Calculated properties

Sc2Si (Pnma) | r²SCAN+rVV10, from the optical spectrum | plasma frequency ω$_p$ of the free electrons 1.79 eV